Calculated properties

formula  system  method  remark  result
free-standing (111) slab of polar orthorhombic (Pca21) ZrO2 with 5 cation layers  polar axis along c, each face with 1 extra O in peroxide form per 46 Å² surface cell  r2SCAN+rVV10  not checked against measurements; it may have no barrier to the lower form; only metastable  average cation Bader charge in cation layer 1 (counted from the positive polar surface) 2.66 e; average cation Bader charge in cation layer 2 (counted from the positive polar surface) 2.68 e; average cation Bader charge in cation layer 3 (counted from the positive polar surface) 2.68 e; average cation Bader charge in cation layer 4 (counted from the positive polar surface) 2.68 e; average cation Bader charge in cation layer 5 (counted from the positive polar surface) 2.66 e
the gas-phase dissociative electron attachment e⁻ + SiMe2I2 → SiMeI2 + CH3⁻  -  B2GP-PLYP-D3(BJ)//ωB97X-D3(BJ)  not checked against measurements  reaction threshold energy from thermochemistry at 0 K 3.73 eV
clean Mo(110) surface versus an a-SiO2 surface with 4.1 OH groups per nm²  initial uptake of MoCl5 after the inhibitor pentanenitrile (100 Pa; a full layer wherever it stays), precursor pressure of 10 Pa  transition-state theory on optB88-vdW//r2SCAN+rVV10 (no better than guessing on published processes)  r2SCAN+rVV10 missed its lab check on sticking probabilities; first steps on ideal surfaces, not a film's selectivity; one patch of a glass that a learned potential made; the slab has a lower form; this approach missed its lab check on selectivity; uptake on Mo(110) may be too high; uptake on SiO2 may be too low  decadic logarithm of the uptake rate ratio r(Mo(110))/r(SiO2) at 250 °C 0.0
Ge(100)-(2×1):H with one H per dimer atom  etch step (*Ge)GeF3 + H2O(g) → *GeH + GeF3(OH)(g) (H2O breaking the last Ge-Ge back bond; once the site has reacted with 2 HF), simulation box with 1.28 nm² in-plane area  r2SCAN+rVV10  this method missed its lab check on barriers; may include the relief of strain in an etched pit  reverse barrier from the adsorbed products 1.63 eV